DFT results

Compound; Space group; System; Method; Remark; Result
Ag5Al2; R-3m; (10-11) surface, 10.0 Å thick; r2SCAN; doubtful: the cells may differ in a second way, such as a distortion that only some of them made, so their differences needn't come from the stated change; "film thickness measured between the outermost atomic centers 10.53 Å; minimum distance between any two atoms 2.660 Å"
PdPb2; I4/mcm; -; MACE-MPA-0 (machine-learned potential); -; formation enthalpy -0.21 eV/atom
Mg2Rh5AlB2; P4/mbm; -; LDA; doubtful: it includes the strain energy of another functional's geometry; formation enthalpy -0.72 eV/atom
Sb2Te3 (antimony telluride); P-3m1; 2D form, 2 layers thick; HSE06+D3; -; calculated minimum direct band gap 0.875 eV
L12 Pt3Sn; Pm-3m; -; v2-sregTM; -; DOS near E_F (about ±0.4 eV) 0.342 states/eV per atom
Sc4Rh2CoPd; R-3m; (10-10) surface, 5.2 Å thick; r2SCAN; -; calculated band gap 0.00 eV
1T-platinum disulfide; -; point defect Re_Pt, sublattice concentration 1/9; r2SCAN+rVV10; -; "total magnetization of the cell 3.001 μB; maximum local spin moment 2.257 μB"
Ti4Ag3; I4/mmm; point defect Hf_Ti (site 1 of 2), sublattice concentration 1/20; r2SCAN+SOC; -; DOS near E_F (about ±0.4 eV) 0.596 states/eV per atom